Computed values

| Compound | Case | Functional | Remark | Result |
|---|---|---|---|---|
| MoF6 on TiN(111) covered by a full layer of O at the positions the next N atoms would take | coverage 1.08 per nm², intact | rev-vdW-DF2 | an idealized termination; a bond of the surface opens | shortest bond from adsorbate Mo to surface Ti 2.54 Å |
| MoO2Cl2 adsorbed on the bare (0001) facet of Ti | coverage 0.84 per nm², intact | r2SCAN+rVV10 | partly dissociated, with a bond stretched by over 18%; the slab's magnetism is unchecked; the slab's magnetism is probably much exaggerated | shortest bond from adsorbate Mo to surface Ti 2.43 Å; shortest bond from adsorbate Cl to surface Ti 2.55 Å; shortest bond from adsorbate O to surface Ti 1.95 Å; largest change in Mo-O bond length on adsorption 0.430 Å; largest change in Mo-Cl bond length on adsorption 0.242 Å |